First-principles data

GaPdLi$_2$ (F-43m, cubic) was studied in r2SCAN meta-GGA, where its volume equals 14 Å³ per atom. Within r2SCAN meta-GGA, SrYPd (P21/c) is found to have a volume of 30 Å³ per atom. Within r2SCAN meta-GGA, monoclinic aluminum orthoniobate is found to have a share of the positive part of the expansion at 300 K that modes with a negative Grüneisen parameter cancel, by r2SCAN of 13 %, a mean linear thermal expansion at 300 K in the full quasi-harmonic approximation by r2SCAN of 3.5 10⁻⁶/K and a thermal pressure coefficient from 300 to 1000 K by r2SCAN of 2.76 MPa/K. Within r2SCAN meta-GGA, ZnSr$_2$AsN (P2$_1$/m, monoclinic) is found to have a shear modulus of 35 GPa and a Young's modulus of 88 GPa. Hf$_3$SrN$_4$ (P6$_3$/mmc, hexagonal) (wavelength: 633, thickness: 10) was studied in PBEsol, from the optical spectrum, where its plasma energy of the free electrons equals 4.72 eV. Within HSE06 hybrid DFT, ε-silver vanadium oxide is found to have an electronic permittivity of 5.06, a lowest optical vibration at Γ of 49 cm⁻¹ and a highest vibration at Γ, with the longitudinal shift of 1076 cm⁻¹. Within Boltzmann equation in the hybrid HSE06, RhAs2 (P21/c) is found to have a share of the lattice thermal conductivity that is tunnelling between modes at 300 K by the Boltzmann equation in HSE06 of 0.28 %, a ratio of the best direction's lattice thermal conductivity to the worst's at 300 K by the Boltzmann equation in HSE06 of 1.24, a lattice thermal conductivity in its worst direction at 300 K by the Boltzmann equation in HSE06 of 28.97 W/(m K), a mean width of the phonons, as a share of their frequency, at 300 K by the Boltzmann equation in HSE06 of 0.20 %, a mean lattice thermal conductivity at 300 K by the Boltzmann equation in HSE06 of 33.42 W/(m K) and a mean lattice thermal conductivity in HSE06 at 300 K in grains of 20 nm of 7.18 W/(m K). Within DD-r2SCANH with spin-orbit coupling, β-selenious anhydride (Pmc2$_1$, orthorhombic) is found to have a calculated band gap of 6.2 eV.